r2SCAN+rVV10 run on Si(100)-(2×1):H with one H bonded to each Si of every dimer, band of the bend of CH bonded to two C (mixed with the C-C stretch of CH bonded to two C; the 4th highest in wavenumber of 9 such; one mode per cell) at the reacting site after the step Si-H* + SiPh(OMe)3 → Si-SiPh(OMe)2* + MeOH, cell covering 1.2 square nanometres (remark: not checked against measurements; the product may have lower forms) finished: out-of-plane IR intensity per cell = 0.9 km/mol